crystal  space group  theory  magnetic moment per atom [μB/atom]
U2AgTl2S6  #12  r2SCAN+rVV10  0.27